homogeneous gas reaction MoOF4 + NH3 → Mo(NH2)(OH)F4 (addition route) | ωB97X-D3(BJ) | Hirshfeld charge on the Mo in the product 1.05 e